MgTe (R-3m), sheet, 2 layers by r²SCAN+D4 → IP 6.0 eV
KRuPb2O6 (P21/c), (010) surface, 6.3 Å film by PBEsol → mean density of states in a window of roughly ±0.2 eV centred on EF 0.259 states/eV per atom, spin polarization P close to the Fermi level -5.29 %, largest local magnetic moment (spin contribution) 0.444 μ_B
BaVNiAs2 (I-4m2) by r2SCAN → compression modulus 68 GPa
Cd3S2Se (Fdd2) by r²SCAN+D3(BJ) → calculated band-gap energy 1.3 eV
Y2Sc2In2O (I4/mmm) by PBEsol (remark: doubtful: it relaxed to a cell whose proportions differ from the given one's by over 8%) → mean density of states in a window of roughly ±0.4 eV centred on EF 0.574 states/eV per atom
Hf3Zr2S8Te2 (Cm) by optPBE-vdW → mean density of states in a window of roughly ±0.4 eV centred on EF 0.156 states/eV per atom
SiSe (Cmc21) by HISS → calculated smallest direct gap 1.393 eV, mh* (harmonic average over directions) 0.719 m_0
W2V2S7Se (Cm), neutral vacancy on the vanadium sublattice (v_{V}) (site 1 of 2), 24-atom supercell, referenced to the pure elements by r2SCAN (remark: doubtful: it includes the strain energy of another functional's geometry) → E_form 5.2 eV
MgY5Sc4 (P4/mmm) by HISS → calculated band-gap energy 0.0 eV
CaNbSi2O7 (C2), neutral vacancy on the O sublattice (VO) (site 1 of 4), 33-atom supercell, referenced to the pure elements by MACE-MPA-0 (machine-learned potential) → E_form 5.6 eV
HfTi5C3N3 (P4mm), neutral vacancy on the C sublattice (VC) (site 3 of 3), 48-site supercell by r²SCAN+SOC → mean density of states in a window of roughly ±0.4 eV centred on EF 0.324 states/eV per atom
Cd4ZnSTeSe3 (C2) by Stillinger-Weber (force field) → atomic volume 27 Å^3/atom
ThCoSb (F-43m), neutral vacancy on the Sb sublattice (VSb), 48-site supercell by r2SCAN → mean outward NN displacement Δr around the defect 0.376 Å, largest atomic shift in the host crystal 0.376 Å
Ti5Ru7 (P-3m1) by PBEsol → calculated band-gap energy 0.0 eV
CaSc2Pt3 (P4/mmm), Ag substituting for Pt (14-fold site), 1 in 12 by BEEF-vdW (remark: doubtful) → substitution energy E_sub 1.7 eV
Mn2SnS6 (C2/m), sheet, 2 layers by HISS → largest local magnetic moment (spin contribution) 3.615 μ_B